ZnAl2Se4 (P-42m, #111) by DFT-r2SCAN => elastic constant (C11) 75.6 GPa, elastic constant (C12) 45.4 GPa, elastic constant (C13) 34.8 GPa, elastic constant (C33) 72.4 GPa, elastic constant (C44) 37.6 GPa, elastic constant (C66) 48.6 GPa
ordered La2Se0.5S2.5 (Immm, #71) by r2SCAN+rVV10 => elastic constant (C44) 13.5 GPa, elastic constant (C55) 22.4 GPa, elastic constant (C66) 43.9 GPa